| Formula | Case | Theory | Remark | Result |
|---|---|---|---|---|
| clean (111) surface of iridium | O atom (in C4CrO4; bonded to C; O-C 1.17 Å) of reacted Cr(CO)6 (split into C4CrO4 (on Ir) and 2 × CO (on Ir)), adsorbate coverage of 0.98 per nm² | r2SCAN ΔSCF on r2SCAN+rVV10 geometries | not checked against measurements; other products may be lower | O 1s XPS chemical shift referenced to O bonded to C in the free Cr(CO)6 molecule after addition of the adsorbate-free surface's work function -3.59 eV; O 1s XPS shift due to initial-state effects, relative to C-bound O in Cr(CO)6 vapor, after adding the work function of the surface without adsorbate -0.83 eV; O 1s core-level shift minus its initial-state part, both relative to O bonded to C in gas-phase Cr(CO)6 and with the adsorbate-free surface work function added -2.76 eV |
| the reaction SiClCH2CHCH2* → CH2CHCH2* + SiCl* on Si-terminated NiSi2(111) | - | harmonic transition-state theory on rev-vdW-DF2 | this method missed its lab check on barriers | log10 of the forward rate constant in s⁻¹ at 200 °C 6.8; log10 of the forward rate constant in s⁻¹ at 300 °C 8.1; log10 of the forward rate constant in s⁻¹ at 400 °C 9.1; log10(k_rev/s⁻¹) at 300 °C, per site at unit coverages 11.6 |
| bare copper(111) | reaction HfCp(NMe2)3 → C11H22HfN3* + H* (by C-H scission; HfCp(NMe2)3 = (cyclopentadienyl)tris(dimethylamido)hafnium) at a full inhibitor layer of 1,2,4-triazole (bound by triazole → C2H2N3* + ½ H2; 5.4 per nm²), less one molecule per cell,, 1.48 nm² supercell, gas pressure 10 Pa | transition-state theory on optB88-vdW//r2SCAN+rVV10 | not checked against measurements; assumes that the H is carried off; the inhibitors move aside, over an unknown barrier; with estimated vibrations | log₁₀ of the net reaction rate per surface site (s⁻¹) at 150 °C, side reactions ignored 3.8; log₁₀ of the net reaction rate per surface site (s⁻¹) at 250 °C, side reactions ignored 4.0; log₁₀ of the net reaction rate per surface site (s⁻¹) at 350 °C, side reactions ignored 3.5 |
| aqueous oxidation of the Si-H bond of Si(SiH3)3-H (a cluster model of silicon) by H2O2 with NH3 | 1 mol dm⁻³ preassociated etchant, 3 further water molecules treated explicitly, oxidation in more than one elementary step | B3LYP-D4/C-PCM | this method missed its lab check | Gibbs free energy rise ΔG (25 °C, between the two barrier-defining points of ωB97M-V) 114.2 kJ mol⁻¹ |